| compound | symmetry | case | functional | remark | top zone-centre optical mode [cm-1] | experimental value |
|---|---|---|---|---|---|---|
| HfPdAgAl | F-43m, No. 216 | at a pressure of 20 GPa | GAM | without LO-TO splitting | 297 | - |
| RaSnF6 | R-3 | - | r2SCAN+D3(BJ) | without LO-TO splitting | 574 | - |
| V<sub>3</sub>Cu<sub>2</sub> | I4/mmm, No. 139 | at a pressure of 3 GPa | r²SCAN | without LO-TO splitting | 323 | - |
| Ni<sub>4</sub>BC | P4/mmm, No. 123 | using the Ag<sub>4</sub>BC cell parameters | r²SCAN | without LO-TO splitting | 182 | - |
| L12 AlCu<sub>3</sub> | - | - | PBEsol | without LO-TO splitting | 302 | - |
| BaLaS<sub>2</sub>F | P4/nmm, No. 129 | biaxially strained by +1% in the (100) plane, cell otherwise fixed | PBEsol | without LO-TO splitting | 360 | - |
| Mn<sub>5</sub>SSe<sub>3</sub>Te | R3m, No. 160 | - | PBEsol | not the ground state; without LO-TO splitting | 306 | - |
| Ga<sub>4</sub>NAs<sub>3</sub> | Amm2, No. 38 | - | r²SCAN | without LO-TO splitting | 485 | - |
| SrSn<sub>4</sub>Se<sub>5</sub> | Immm, No. 71 | [010] axis strained uniaxially by -2% | PBEsol | without LO-TO splitting | 205 | - |
| RbIn<sub>4</sub>I<sub>5</sub> | I4/m, No. 87 | biaxially strained by +2.25% in the (001) plane, cell otherwise fixed | PBEsol | without LO-TO splitting | 112 | - |
| pyrite-type SnO<sub>2</sub> | Pa-3, No. 205 | [111] axis strained uniaxially by +0.5% | r²SCAN | without LO-TO splitting | 654 | unstrained SnO2 (rutile, P42/mnm): highest zone-centre phonon = 777 cm⁻¹ (single crystal, B2g mode) |
| Cd<sub>2</sub>Si<sub>2</sub>PSbAs<sub>2</sub> | C2, No. 5 | - | r²SCAN | without LO-TO splitting | 447 | - |